Pd9Al2Sn intermetallic (space group P-3m1) by PBEsol → transverse acoustic velocity vT in polycrystalline form 2.364 km/s, Debye temperature ΘD from the average sound velocity 322.8 K
WCu5 (space group R32) by PBEsol → transverse acoustic velocity vT in polycrystalline form 2.001 km/s, Debye temperature ΘD from the average sound velocity 292.5 K
GeSi9C2 (space group Pmm2) by GFN1-xTB (tight binding) → transverse acoustic velocity vT in polycrystalline form 4.661 km/s, Debye temperature ΘD from the average sound velocity 590.9 K
Br2CdO2PbSr (space group Cm) by HSEsol → transverse acoustic velocity vT in polycrystalline form 1.734 km/s, Debye temperature ΘD from the average sound velocity 204.7 K
CaPb4S5 (space group Immm) by PBEsol → transverse acoustic velocity vT in polycrystalline form 2.198 km/s, Debye temperature ΘD from the average sound velocity 248.5 K
MgCuZnCdSe4 (space group I-4) by MACE-MPA-0 (machine-learned potential) → transverse acoustic velocity vT in polycrystalline form 1.849 km/s, Debye temperature ΘD from the average sound velocity 209.3 K
As3PZr8 (space group I4mm) by MACE-MPA-0 (machine-learned potential) → transverse acoustic velocity vT in polycrystalline form 2.977 km/s, Debye temperature ΘD from the average sound velocity 372.0 K
yttrium indium gallium selenide (Y4InGa3Se2) (space group Pm) by PET-OMAD-S (machine-learned potential) → transverse acoustic velocity vT in polycrystalline form 2.749 km/s, Debye temperature ΘD from the average sound velocity 322.3 K
CoCuAu8 intermetallic (space group Cmmm) by PBEsol (remark: not the ground state) → transverse acoustic velocity vT in polycrystalline form 1.352 km/s, Debye temperature ΘD from the average sound velocity 181.8 K
silver aluminum gallium oxide (Ag3AlGa2O6) (space group C2/m) by MACE-MPA-0 (machine-learned potential) → transverse acoustic velocity vT in polycrystalline form 2.994 km/s, Debye temperature ΘD from the average sound velocity 433.6 K
Ag2Ba2OS3 (space group Fmmm) by HSE06 → transverse acoustic velocity vT in polycrystalline form 2.348 km/s, Debye temperature ΘD from the average sound velocity 269.9 K
rhodium copper tin silicide (Rh6Cu3Sn2Si) (space group Immm) by PET-OMat-S (machine-learned potential) → transverse acoustic velocity vT in polycrystalline form 2.524 km/s, Debye temperature ΘD from the average sound velocity 348.1 K
AlInSSe2 (space group Cc) by PBEsol → transverse acoustic velocity vT in polycrystalline form 1.934 km/s, Debye temperature ΘD from the average sound velocity 216.9 K
potassium calcium hafnium sulfide (K2CaHfS4) (space group P2/m) by optB86b-vdW → transverse acoustic velocity vT in polycrystalline form 2.917 km/s, Debye temperature ΘD from the average sound velocity 333.0 K
Ag2BiBrCl5Na (space group P1) by PBEsol → transverse acoustic velocity vT in polycrystalline form 1.140 km/s, Debye temperature ΘD from the average sound velocity 129.9 K
Ti3NbAl4 intermetallic (space group Pm) by PET-OMAD-S (machine-learned potential) → transverse acoustic velocity vT in polycrystalline form 3.917 km/s, Debye temperature ΘD from the average sound velocity 514.0 K
MgZnGeO4 (space group Imma) by SevenNet-l3i5 (machine-learned potential) → transverse acoustic velocity vT in polycrystalline form 3.864 km/s, Debye temperature ΘD from the average sound velocity 584.6 K
AcGaLi2SSe3 (space group Cm) by PBEsol → transverse acoustic velocity vT in polycrystalline form 2.234 km/s, Debye temperature ΘD from the average sound velocity 262.6 K
manganese cobalt phosphide (MnCo5P) (space group P4/mmm) by PBEsol → transverse acoustic velocity vT in polycrystalline form 4.134 km/s, Debye temperature ΘD from the average sound velocity 624.3 K
gallium aluminum antimonide (GaAl2Sb3) (space group Imm2) by r2SCAN → transverse acoustic velocity vT in polycrystalline form 2.673 km/s, Debye temperature ΘD from the average sound velocity 286.4 K
indium bismuth antimonide (In4BiSb3) (space group P-43m) by r2SCAN → transverse acoustic velocity vT in polycrystalline form 1.873 km/s, Debye temperature ΘD from the average sound velocity 188.2 K
beryllium cadmium telluride (Be3CdTe4) (space group Cm) by PET-OMAD-S (machine-learned potential) → transverse acoustic velocity vT in polycrystalline form 2.238 km/s, Debye temperature ΘD from the average sound velocity 254.0 K
Ga2HgSeTe3 (space group P1) by PBEsol → transverse acoustic velocity vT in polycrystalline form 1.679 km/s, Debye temperature ΘD from the average sound velocity 179.1 K
Al2Ga3N3O3 (space group Pmm2) by PBEsol → transverse acoustic velocity vT in polycrystalline form 3.349 km/s, Debye temperature ΘD from the average sound velocity 488.3 K